First-principles data

MoTiTe₄, freestanding sheet
functional: PBEsol
D(E) averaged from about 0.2 eV below to about 0.2 eV above E_F: 0.638 states/eV per atom

FeCo7 (Fmmm), -1% biaxial strain in the (010) plane
functional: PBE
D(E) averaged from about 0.2 eV below to about 0.2 eV above E_F: 1.059 states/eV per atom
spin polarisation in the vicinity of the Fermi level: -71.79 %
maximum atom-resolved spin moment: 2.652 Bohr magnetons
total energy per atom referenced to zero strain: 1.898 meV atom⁻¹
average in-plane stress (σ_xx + σ_yy)/2 (tensile > 0): -2.539 GPa

WTiIr2Co4 (Amm2)
functional: LDA
D(E) averaged from about 0.2 eV below to about 0.2 eV above E_F: 0.791 states/eV per atom

triclinic AgGeF₆ (P1̄)
functional: PBE+D3(BJ)
D(E) averaged from about 0.2 eV below to about 0.2 eV above E_F: 0.624 states/eV per atom

rhombohedral SnCdSb₂ (R3m), -3% biaxial strain in the (0001) plane
functional: PBE
D(E) averaged from about 0.2 eV below to about 0.2 eV above E_F: 0.246 states/eV per atom
average Fermi velocity: 4.975 10⁵ m/s
total energy per atom referenced to zero strain: 16.10 meV atom⁻¹
average in-plane stress (σ_xx + σ_yy)/2 (tensile > 0): -2.375 GPa

Hf4Al2CN (P-3m1), +1% biaxial strain in the (0001) plane
functional: LDA
D(E) averaged from about 0.2 eV below to about 0.2 eV above E_F: 0.350 states/eV per atom
total energy per atom referenced to zero strain: 2.773 meV atom⁻¹
average in-plane stress (σ_xx + σ_yy)/2 (tensile > 0): 2.931 GPa

monoclinic NiRuGeSi (Pm)
functional: PBE
remark: doubtful
D(E) averaged from about 0.2 eV below to about 0.2 eV above E_F: 0.254 states/eV per atom

B33 ZrCu
functional: PBE
D(E) averaged from about 0.2 eV below to about 0.2 eV above E_F: 0.922 states/eV per atom